formula	symmetry	system	functional	remark	result
VSe$_2$ (vanadium(IV) selenide)	Cmcm	-	rVV10	-	volume 21.1 Å3/atom
NaCdP	F-43m	-	PET-MAD-S 1.6 (machine-learned potential)	-	G$_{Hill}$ 30.94 GPa; VRH-averaged elastic modulus E 76.53 GPa; elastic stiffness c11 94.93 GPa; elastic stiffness c12 25.19 GPa; elastic stiffness c44 28.57 GPa; Poisson's ratio from the Hill-averaged bulk and shear moduli 0.237
In8N3P2As3	Pm	-	DFT (r2SCAN)	-	cell parameter a 6.905 Å; b-axis length 3.979 Å; unit cell dimension c 13.24 Å
ScPdGe	P31m	As-for-Ge substitution (As$_{\mathrm{Ge}}$) (next to 6 Pd and 3 Sc), 1 in every 9 substituted	PBEsol+DMFT	-	maximum dynamically screened moment of a d shell in the paramagnetic state 0.031 μ_B; highest instantaneous on-site magnetic moment of the d electrons 0.773 μ_B
YSc$_2$InN$_4$	C2/m	Zr-for-Y substitution (Zr$_{\mathrm{Y}}$), 1 in every 4 substituted	optB86b-vdW	-	calculated width of the largest electronic gap close to E$_F$ 0.736 eV; calculated gap between the highest occupied and lowest unoccupied levels 0.000 eV
Zr$_2$TaSe$_6$	-	neutral Ta monovacancy (V$_{\mathrm{Ta}}$) in a sheet, 36-atom host supercell	DFT (r2SCAN)	-	work function Φ 5.88 eV
Ca$_3$Hf$_2$TaN$_6$	C2/m	Zr-for-Hf substitution (Zr$_{\mathrm{Hf}}$), 1 in every 6 substituted	DFT (PBEsol)	doubtful: it relaxed to a cell whose proportions differ from the given one's by over 8%	energy of substitution 0.15 eV
Hf$_6$In$_2$N	P$\bar{3}$m1	-	DFT (PBEsol)	-	bulk modulus 128 GPa
Sc$_5$As$_3$	P6$_3$/mcm	-	r2SCAN+SOC	-	density of states within about 0.4 eV of the Fermi energy 0.707 states/eV per atom
Ga$_4$AlN$_2$P$_3$	-	thin film exposing the (11$\bar{2}$0) face, around 7 Å in thickness, indices relative to the ordered structure's axes, outermost P exchanged for Sb	optB88-vdW	-	CBM depth below vacuum 4.01 eV
MgSc$_2$Ru$_4$Al	P4/mmm	neutral Sc antisite on the Mg site (Sc$_{\mathrm{Mg}}$), 32-atom cell, chemical potentials of the pure elements	hybrid DFT (HSE06)	doubtful: it includes the strain energy of another functional's geometry	formation enthalpy -2.08 eV
GaCl	C2/m	sheet, 2 layers	r2SCAN+D3(BJ)	doubtful	conduction-band effective mass 0.52 mₑ
Rb$_2$CaNiF$_6$	Fm$\bar{3}$m	-	PBE0	-	calculated width of the largest electronic gap close to E$_F$ 7.376 eV; calculated gap between the highest occupied and lowest unoccupied levels 7.376 eV; largest local spin magnetic moment μ$_{spin}$ 1.805 μ_B
CdHgZn$_2$TeSe$_3$	Pm	-	PET-MAD-S 1.6 (machine-learned potential)	-	bulk modulus 49 GPa
SrO$_2$ (strontium dioxide)	Pnma	-	DFT (PBEsol)	-	photon energy at which the absorption coefficient reaches 10 μm⁻¹ 5.456 eV; spectral reflectance at 589 nm 8.275 %; n at 589 nm 1.808; k at 589 nm 0.000; n at 193 nm 2.138; k at 193 nm 0.256
Ti$_2$NbZn	I4/mmm	(100) slab, d$_{slab}$ = 7.9 Å	DFT (r2SCAN)	-	density of states within about 0.2 eV of the Fermi energy 1.261 states/eV per atom
MgCdSe2	P3m1	neutral Cd vacancy (site 1 of 3), 48-atom cell, from the pure elements	r2SCAN+D3(BJ)+SOC	doubtful: it includes the strain energy of another functional's geometry	formation enthalpy 3.96 eV
Pt2AgS4	P2/m	As substituting for S (next to 2 Ag and 2 Pt), 1 in 16	M11	-	calculated width of the largest electronic gap close to E$_F$ 4.946 eV; calculated gap between the highest occupied and lowest unoccupied levels 4.946 eV; total spin magnetic moment of the cell 1 μ_B; largest local spin magnetic moment μ$_{spin}$ 0.345 μ_B
Ta$_5$Rh	P4/mmm	-	DFT (PBEsol)	without LO-TO splitting	ω$_{max}$(Γ) 187 1/cm
WCo2Ni	I4/mmm	-	DFT (PBEsol)	-	bulk modulus 296 GPa
Y$_2$Mo$_2$O$_7$	I4$_1$/amd	C-for-O substitution (C$_{\mathrm{O}}$) (next to 4 Y), 1 in every 28 substituted	DFT (PBEsol)	-	cell parameter a 7.241 Å; unit cell dimension c 10.27 Å; mean dopant-site bond length (CN = 4) 2.196 Å; atomic volume change ΔΩ/Ω$_0$ 1.292 %
Ba$_3$CaTe$_4$	P2/c	Se-for-Te substitution (Se$_{\mathrm{Te}}$) (next to 4 Ba and 2 Ca), dopant: Se, 12.5%	rev-vdW-DF2	-	calculated width of the largest electronic gap close to E$_F$ 1.499 eV; calculated gap between the highest occupied and lowest unoccupied levels 1.499 eV
Nb$_5$Co$_4$Ru$_2$Pt	Imm2	-	hybrid DFT (HSE06)	doubtful: it includes the strain energy of another functional's geometry	mixing energy relative to Nb$_5$Ru$_6$Pt and Nb$_5$Co$_6$Pt in the Immm structure -17.69 meV atom⁻¹
Hf$_5$ZrN$_4$O$_6$	Cm	F-for-O substitution (F$_{\mathrm{O}}$) (site 2 of 6), dopant: F, 8.33%	WC	doubtful	total spin magnetic moment of the cell 0.118 μ_B; largest local spin magnetic moment μ$_{spin}$ 0.033 μ_B
Co$_5$Cu	Pm	-	DFT (r2SCAN)	-	cell parameter a 2.477 Å; b-axis length 4.037 Å; unit cell dimension c 6.598 Å; density 9.182 g/cm3; average distance from each atom to its closest neighbor 2.455 Å; average nearest-neighbor distance around Cu (CN = 12) 2.493 Å
AlNbO$_4$ (aluminium niobate)	C2/c	(010) slab, d$_{slab}$ = 10.1 Å	hybrid DFT (HSE06)	-	calculated lowest direct band-gap energy E$_{dir}$ 4.566 eV
ScPtGa	P-6m2	neutral Ga vacancy, 36-atom cell	DFT (r2SCAN)	doubtful: the cells may differ in a second way, such as a distortion that only some of them made, so their differences needn't come from the stated change	density of states within about 0.4 eV of the Fermi energy 0.541 states/eV per atom
InAl$_4$Sb$_5$	I$\bar{4}$	(100) slab, d$_{slab}$ = 4.9 Å	DFT (PBEsol)	-	average distance from each atom to its closest neighbor 2.799 Å; slab thickness between the outermost nuclei 4.249 Å; closest atom–atom distance 2.706 Å
HgI$_2$Cl	P1	Te-for-I substitution (Te$_{\mathrm{I}}$) (site 3 of 4), 1 in every 16 substituted	DFT (LDA)	-	calculated gap between the highest occupied and lowest unoccupied levels 0.430 eV
Y$_2$RuIr$_3$Si$_4$	C222	In-for-Si substitution (In$_{\mathrm{Si}}$) (site 2 of 3), 1 in every 12 substituted	BEEF-vdW	-	density of states within about 0.4 eV of the Fermi energy 0.503 states/eV per atom
cubic SrTiO3	Pm-3m	Mn substituting for Ti, 1 in 8	WC	-	total spin magnetic moment of the cell 3 μ_B; largest local spin magnetic moment μ$_{spin}$ 2.522 μ_B
KNaZnSe2	C2/c	-	DFT (LDA)	doubtful: it includes the strain energy of another functional's geometry	E$_f$ -0.97 eV atom⁻¹